Calculated properties

Within DFT (r2SCAN), CrCo5Ga4 (P4/mmm) is found to have an average QTAIM charge of Cr of 0.70 e, an average QTAIM charge of Co of -0.38 e and an average QTAIM charge of Ga of 0.30 e. Within r²SCAN+rVV10, K4ZrTe4 (P42/nmc) is found to have an average QTAIM charge of K of 0.80 e, an average QTAIM charge of Zr of 1.68 e and an average QTAIM charge of Te of -1.22 e. Fr2KInAs2 (Ibam) was studied in r²SCAN+rVV10, where its average QTAIM charge of Fr equals 0.69 e, its average QTAIM charge of K equals 0.72 e, its average QTAIM charge of In equals 0.64 e and its average QTAIM charge of As equals -1.37 e. Within DFT (r2SCAN), Co6Ge5 (C2/m) is found to have an average QTAIM charge of Co of -0.06 e and an average QTAIM charge of Ge of 0.08 e. Within DFT (r2SCAN), Ti2PdZn (I4/mmm) is found to have an average QTAIM charge of Ti of 1.10 e, an average QTAIM charge of Pd of -1.54 e and an average QTAIM charge of Zn of -0.66 e. NaBiCdO4 (Imma) was studied in DFT (r2SCAN), where its average QTAIM charge of Na equals 0.89 e, its average QTAIM charge of Bi equals 2.52 e, its average QTAIM charge of Cd equals 1.30 e and its average QTAIM charge of O equals -1.18 e. Within DFT (r2SCAN), ZrTi2ZnN (P4/mmm) is found to have an average QTAIM charge of Zr of 1.33 e, an average QTAIM charge of Ti of 1.13 e, an average QTAIM charge of Zn of -1.49 e and an average QTAIM charge of N of -2.10 e. Tl2Cu2MnBr6 (C2/m) was studied in r²SCAN+U+rVV10, where its average QTAIM charge of Tl equals 0.71 e, its average QTAIM charge of Cu equals 0.50 e, its average QTAIM charge of Mn equals 1.35 e and its average QTAIM charge of Br equals -0.63 e. Within r²SCAN+rVV10, InGa5As4 (R3m) is found to have an average QTAIM charge of In of 0.11 e, an average QTAIM charge of Ga of 0.58 e and an average QTAIM charge of As of -0.76 e. MnCoAl2 (I4/mmm) was studied in DFT (r2SCAN), where its average QTAIM charge of Mn equals -0.70 e, its average QTAIM charge of Co equals -2.14 e and its average QTAIM charge of Al equals 1.42 e. half-Heusler TiRhSb was studied in DFT (r2SCAN), where its average QTAIM charge of Ti equals 1.47 e, its average QTAIM charge of Rh equals -1.32 e and its average QTAIM charge of Sb equals -0.15 e. sulvanite (Cu3VS4) was studied in DFT (r2SCAN), where its average QTAIM charge of Cu equals 0.53 e, its average QTAIM charge of V equals 1.48 e and its average QTAIM charge of S equals -0.77 e. cubic perovskite BaNbO3 (Pm-3m) was studied in DFT (r2SCAN), where its average QTAIM charge of Ba equals 1.56 e, its average QTAIM charge of Nb equals 2.47 e and its average QTAIM charge of O equals -1.34 e. Within DFT (r2SCAN), Pd5PtAu2 (Pbam) is found to have an average QTAIM charge of Pd of 0.08 e, an average QTAIM charge of Pt of -0.15 e and an average QTAIM charge of Au of -0.11 e. Within DFT (r2SCAN), Ta12Cr (R-3m) is found to have an average QTAIM charge of Ta of 0.04 e and an average QTAIM charge of Cr of -0.45 e. K2HI (Pnma) was studied in r²SCAN+rVV10, where its average QTAIM charge of K equals 0.80 e, its average QTAIM charge of H equals -0.78 e and its average QTAIM charge of I equals -0.83 e. Ba2ZnGa3 (Fmmm) was studied in DFT (r2SCAN), where its average QTAIM charge of Ba equals 1.22 e, its average QTAIM charge of Zn equals -0.44 e and its average QTAIM charge of Ga equals -0.66 e. Sr2AlSn3 (Cm) was studied in DFT (r2SCAN), where its average QTAIM charge of Sr equals 1.32 e, its average QTAIM charge of Al equals 0.37 e and its average QTAIM charge of Sn equals -1.01 e. Within DFT (r2SCAN), ScVPd6 (P4/mmm) is found to have an average QTAIM charge of Sc of 1.66 e, an average QTAIM charge of V of 1.29 e and an average QTAIM charge of Pd of -0.49 e. Within DFT (r2SCAN), Sc6Co2In (Immm) is found to have an average QTAIM charge of Sc of 1.12 e, an average QTAIM charge of Co of -2.17 e and an average QTAIM charge of In of -2.38 e. Within r²SCAN+rVV10, Sr4GaP4 (P42/nmc) is found to have an average QTAIM charge of Sr of 1.43 e, an average QTAIM charge of Ga of 0.61 e and an average QTAIM charge of P of -1.58 e. Within r²SCAN+rVV10, alpha-BiI (C2/m) is found to have an average QTAIM charge of Bi of 0.44 e and an average QTAIM charge of I of -0.44 e. Within DFT (r2SCAN), Ca19Ag8N7 (Fm-3m) is found to have an average QTAIM charge of Ca of 1.33 e, an average QTAIM charge of Ag of -1.37 e and an average QTAIM charge of N of -2.03 e. La2NiSn3 (Cm) was studied in DFT (r2SCAN), where its average QTAIM charge of La equals 1.32 e, its average QTAIM charge of Ni equals -0.69 e and its average QTAIM charge of Sn equals -0.65 e.